Calculated properties

revPBE run on tetragonal stannous fluoride, antimony-on-tin substitution, site fraction 1/8 finished: total spin moment per cell = 0.999 Bohr magnetons, largest atomic spin magnetic moment = 0.289 Bohr magnetons
PBE run on ordered Sc0.75In0.25N (No. 123), carbon-on-nitrogen substitution (next to 6 Sc), site fraction 1/16 (remark: doubtful) finished: total spin moment per cell = 0.480 Bohr magnetons, largest atomic spin magnetic moment = 0.088 Bohr magnetons
PBE+D3(BJ) run on GaAlN2 (C222), Pb substituting for Al, under -0.5% of biaxial strain in the (110) plane ({100} on the underlying cubic axes), 1 in 8 finished: total spin moment per cell = 0.926 Bohr magnetons, largest atomic spin magnetic moment = 0.118 Bohr magnetons
rev-vdW-DF2 run on PdLi2H4 (No. 139), neutral antisite palladium on the lithium sublattice, 28-atom supercell (remark: doubtful) finished: total spin moment per cell = 0.000 Bohr magnetons, largest atomic spin magnetic moment = 0.000 Bohr magnetons